Compound; Space group; System; Functional; Remark; Result
diffusion of the interstitial C along the coincidence interface of tetragonal MoSi2(110) with Si-terminated 3C-SiC(111); -; matched at 4:9 surface cells, rotated by 0.1°, SiC strained by -2% and -2.3%; DFT-r2SCAN; "this method missed its lab check; an idealized interface"; "migration barrier (along [-111]) 2.62 eV; migration barrier (in the plane, perpendicular to [-111]) 2.99 eV; migration barrier in the easiest direction minus the bulk's 2.10 eV; migration barrier in the easiest direction minus the bulk's, plus the segregation energy -2.58 eV"
CaF2 (calcium difluoride); Fm-3m; Zn hopping between interstitial positions, path: the lowest for long-range travel, charge 0; DFT-r2SCAN; "an unconfirmed saddle; not checked against measurements"; "migration barrier 1.08 eV; migration volume (positive if pressure raises the barrier) 1.0 Å³; slope of the migration barrier with tensile biaxial strain in the (001) plane (minimum over orientations) -30 meV/%; slope of the migration barrier with tensile biaxial strain in the (001) plane (maximum over orientations) 3 meV/%; slope of the migration barrier with tensile strain under uniaxial stress along [110] (minimum over orientations) -43 meV/%; slope of the migration barrier with tensile strain under uniaxial stress along [110] (maximum over orientations) 33 meV/%"
Au (gold); Fm-3m; Rh diffusion via vacancies, on Au's site, paired with a vacancy of Au; optB86b-vdW on r2SCAN geometries; not checked against measurements; "migration barrier (in all three dimensions) 1.40 eV; top of the highest hop in which the guest moves (above the lowest guest-vacancy pair) 1.40 eV; solute-vacancy binding energy (positive if they attract) 0.00 eV"
TaSi2; P6222; Rh migration by the vacancy mechanism, on Ta's site, paired with a vacancy of Ta; DFT-r2SCAN; "not checked against measurements; an upper bound; a lower path may be missing; activation energies built on it missed their lab check"; "migration barrier (in all three dimensions) 5.60 eV; top of the highest hop in which the guest moves (above the lowest guest-vacancy pair) 3.77 eV"
TaN (tantalum(III) nitride); P-62m; Co hopping between interstitial positions; HSE06 on r2SCAN geometries; "not checked against measurements; a hybrid on so coarse a k-mesh is unreliable in a metal"; migration barrier (along [001]) 1.79 eV
TiSi (titanium monosilicide); Pnma; Ni diffusion via vacancies, on Si's site, paired with a vacancy of Si, axes b < c < a; PBEsol on r2SCAN geometries; "not checked against measurements; an upper bound; activation energies built on it missed their lab check"; "migration barrier (along [010]) 2.78 eV; upper bound on the migration barrier (in all three dimensions) 2.87 eV; top of the highest hop in which the guest moves (above the lowest guest-vacancy pair) 1.19 eV"
W2C; P-31m; Hf migration by the vacancy mechanism, on W's site, paired with a vacancy of W; optB86b-vdW on r2SCAN geometries; "not checked against measurements; activation energies built on it missed their lab check"; "migration barrier (within the (001) plane) 3.02 eV; upper bound on the migration barrier (in all three dimensions) 3.21 eV; top of the highest hop in which the guest moves (above the lowest guest-vacancy pair) 2.81 eV"
W (wolfram); Pm-3n; Fe hopping between interstitial positions; PBEsol on r2SCAN geometries; "not checked against measurements; activation energies built on it missed their lab check"; migration barrier (in all three dimensions) 0.69 eV
cubic scandium sesquioxide; -; vacancy-assisted diffusion of substitutional Zn on Sc sites, path: the lowest for long-range travel, charge -4; DFT-PBEsol; "the pair may not be bound; not checked against measurements"; migration barrier 2.22 eV
TiSi2 (titanium disilicide); Fddd; Os diffusion via vacancies, on Ti's site, paired with a vacancy of Ti, axes a < b < c; optB86b-vdW on r2SCAN geometries; "not checked against measurements; activation energies built on it missed their lab check"; "migration barrier (along [011]) 4.27 eV; upper bound on the migration barrier (in all three dimensions) 4.62 eV; top of the highest hop in which the guest moves (above the lowest guest-vacancy pair) 4.27 eV"
NiSi2 (nickel disilicide); Fm-3m; La diffusion via vacancies, on Si's site, paired with a vacancy of Si; optB86b-vdW on r2SCAN geometries; "not checked against measurements; an upper bound; activation energies built on it missed their lab check"; migration barrier (in all three dimensions) 1.81 eV
diffusion of the interstitial N along the coincidence interface of Al3Sc(111) with N-terminated wurtzite AlN(000-1); -; matched at 4:13 surface cells, rotated by 13.9°, AlN strained by 3.2% and 3.2%; DFT-PBEsol; "the same calculation in r2SCAN missed its lab check; an idealized interface"; "migration barrier (along [10-1]) 1.26 eV; migration barrier (along [-12-1]) 1.26 eV; migration barrier in the easiest direction minus the bulk's 0.16 eV; migration barrier in the easiest direction minus the bulk's, plus the segregation energy -1.19 eV"
anatase TiO2; I41/amd; S migration by the vacancy mechanism, path: the lowest for long-range travel, on O's site, paired with a vacancy of O, charge +2; DFT-PBEsol; not checked against measurements; migration barrier 1.89 eV
Ta (elemental tantalum); Im-3m; vacancy-assisted diffusion of substitutional Cr on Ta sites, path: the lowest for long-range travel; RPBE; -; migration barrier 1.23 eV
Ti (titanium); P6_3/mmc; Fe hopping between interstitial positions; optB86b-vdW on r2SCAN geometries; "not checked against measurements; activation energies built on it missed their lab check"; "migration barrier (along [001]) 0.12 eV; upper bound on the migration barrier (in all three dimensions) 0.37 eV"
diffusion of the pair of substitutional Ru and a vacancy on Ni sites along the Σ5 (310)[001] symmetric tilt grain boundary in CsCl-type NiAl; -; -; DFT-r2SCAN; "not checked against measurements; a lower path may exist"; "migration barrier (along [001]) 2.68 eV; migration barrier (along [1-30]) 4.44 eV; migration barrier in the easiest direction minus the bulk's -0.85 eV; migration barrier in the easiest direction minus the bulk's, plus the segregation energy -1.24 eV"
Ta4N5; I4/m; Zr migration by the interstitial mechanism; RPBE on r2SCAN geometries; not checked against measurements; "migration barrier (in all three dimensions) 5.14 eV; solution energy at the highest saddle (against bulk Zr) 4.76 eV"
TiC; Fm-3m; Li migration by the vacancy mechanism, on Ti's site, paired with a vacancy of Ti; DFT-r2SCAN; "not checked against measurements; a lower path may be missing; activation energies built on it missed their lab check"; "migration barrier (in all three dimensions) 5.24 eV; top of the highest hop in which the guest moves (above the lowest guest-vacancy pair) 4.71 eV"
Ti2AlN; P63/mmc; Ir migration by the interstitial mechanism; DFT-r2SCAN; not checked against measurements; "migration barrier (within the (001) plane) 0.34 eV; upper bound on the migration barrier (in all three dimensions) 9.35 eV; solution energy at the highest saddle (against bulk Ir) 0.95 eV"
Os (osmium); P6_3/mmc; Rh diffusion via vacancies, on Os's site, paired with a vacancy of Os; DFT-r2SCAN; not checked against measurements; "migration barrier (within the (001) plane) 3.21 eV; upper bound on the migration barrier (in all three dimensions) 3.36 eV; top of the highest hop in which the guest moves (above the lowest guest-vacancy pair) 2.66 eV; solute-vacancy binding energy (positive if they attract) 0.18 eV"
CoSi2 (cobalt disilicide); Fm-3m; Pd diffusion via vacancies, starting from Pd on Si's site and a vacancy of Si, whose lowest pair has Pd moved to Co's site; RPBE on r2SCAN geometries; "not checked against measurements; a structure wasn't relaxed in its final electronic state; an upper bound; activation energies built on it missed their lab check"; "migration barrier (within the (010) plane) 1.61 eV; upper bound on the migration barrier (in all three dimensions) 1.61 eV; top of the highest hop in which the guest moves (above the lowest guest-vacancy pair) 1.65 eV"
Ru2Al3; I4/mmm; K migration by the vacancy mechanism, on Ru's site, paired with a vacancy of Ru; DFT-r2SCAN; "not checked against measurements; activation energies built on it missed their lab check"; "migration barrier (within the (001) plane) 4.35 eV; upper bound on the migration barrier (in all three dimensions) 8.22 eV; top of the highest hop in which the guest moves (above the lowest guest-vacancy pair) 4.35 eV"
TaB2; P6/mmm; In migration by the vacancy mechanism, on Ta's site, paired with a vacancy of Ta; RPBE on r2SCAN geometries; "not checked against measurements; activation energies built on it missed their lab check"; "migration barrier (within the (001) plane) 5.47 eV; upper bound on the migration barrier (in all three dimensions) 7.57 eV; top of the highest hop in which the guest moves (above the lowest guest-vacancy pair) 0.78 eV"
Ni2Si (dinickel silicide); Pnma; Nb hopping between interstitial positions, axes b < a < c; RPBE on r2SCAN geometries; "not checked against measurements; the whole cell distorts, so it may depend on the cell's size"; "migration barrier (along [010]) 1.57 eV; migration barrier (in all three dimensions) 2.18 eV; solution energy at the highest saddle (against bulk Nb) 4.75 eV"
Mo3Si (trimolybdenum silicide); Pm-3n; W diffusion via vacancies, on Mo's site, paired with a vacancy of Mo; RPBE on r2SCAN geometries; "not checked against measurements; an upper bound; activation energies built on it missed their lab check"; "migration barrier (along [100]) 3.00 eV; upper bound on the migration barrier (in all three dimensions) 3.20 eV; top of the highest hop in which the guest moves (above the lowest guest-vacancy pair) 1.43 eV"
Ti5Si3 (pentatitanium trisilicide); P6_3/mcm; Cr diffusion via vacancies, on Ti's site, paired with a vacancy of Ti; optB86b-vdW on r2SCAN geometries; "not checked against measurements; activation energies built on it missed their lab check"; "migration barrier (along [001]) 3.01 eV; upper bound on the migration barrier (in all three dimensions) 3.89 eV; top of the highest hop in which the guest moves (above the lowest guest-vacancy pair) 3.46 eV"
zincblende gallium monoarsenide; F-43m; K hopping between interstitial positions, path: the lowest for long-range travel, charge +1; DFT-HSE06; -; migration barrier 1.29 eV
RuAl (ruthenium monoaluminide); Pm-3m; vanadium diffusion via vacancies, starting from V on Ru's site and a vacancy of Ru, whose lowest pair has V moved to Al's site; RPBE on r2SCAN geometries; "not checked against measurements; an upper bound; activation energies built on it missed their lab check"; "migration barrier (in all three dimensions) 2.02 eV; top of the highest hop in which the guest moves (above the lowest guest-vacancy pair) 1.75 eV"
Ti2AlC; P6_3/mmc; Y diffusion via vacancies, on Al's site, paired with a vacancy of Al; optB86b-vdW on r2SCAN geometries; "not checked against measurements; activation energies built on it missed their lab check"; "migration barrier (within the (001) plane) 0.81 eV; top of the highest hop in which the guest moves (above the lowest guest-vacancy pair) 0.37 eV"
Ta2C (ditantalum carbide); P-3m1; Li hopping between interstitial positions; RPBE on r2SCAN geometries; not checked against measurements; "migration barrier (within the (001) plane) 2.54 eV; upper bound on the migration barrier (in all three dimensions) 3.45 eV; solution energy at the highest saddle (against bulk Li) 6.11 eV"
W2N; I41/amd; V migration by the interstitial mechanism; optB86b-vdW on r2SCAN geometries; "not checked against measurements; the host's order may not be its lowest"; "migration barrier (along [010]) 0.24 eV; migration barrier (in all three dimensions) 0.63 eV; solution energy at the highest saddle (against bulk V) 5.97 eV"
MoC (molybdenum monocarbide); P-6m2; Si diffusion via vacancies, on Mo's site, paired with a vacancy of Mo; PBEsol on r2SCAN geometries; "not checked against measurements; activation energies built on it missed their lab check"; "migration barrier (within the (001) plane) 2.89 eV; upper bound on the migration barrier (in all three dimensions) 3.38 eV; top of the highest hop in which the guest moves (above the lowest guest-vacancy pair) 0.43 eV"